Simulation summary

Within r2SCAN, Mn2NiSb6 in P-31m is found to have an EFG V_zz (Mn) of -1.98 ×10²¹ V/m², an EFG asymmetry parameter η at the Mn site of 0.00, an unsigned quadrupole coupling constant (QCC) of Mn of 15.8 MHz, a max. NQR freq. (Mn) of 4.73 MHz, an EFG V_zz (Ni) of -2.90 ×10²¹ V/m² and an EFG asymmetry parameter η at the Ni site of 0.00.
Within r2SCAN+rVV10, Ca6PoSe5 in C2/m is found to have an EFG V_zz (Po) of -1.01 ×10²¹ V/m² and an EFG asymmetry parameter η at the Po site of 0.05.